Formula, Case, Method, Remark, Exit angle of the Cl ejected from the front (from the normal) [degrees], Ar reflection angle (from the surface normal) [deg], Total scattering angle of reflected Ar with respect to the incident beam direction [deg]
"GaN(0001), with three Cl for every four top Ga atoms", "one impact of a neutral 25 eV Ar atom, incident along the normal, aimed at a point 0.1 Å from the highest Ga atom, on a line that passes 1.78 Å from Cl 1.8 Å above the top and 1.85 Å from Cl 1.8 Å above the top, slab at 0 K", r2SCAN molecular dynamics, "not checked against measurements; one trajectory, not a mean", 33, 45, 135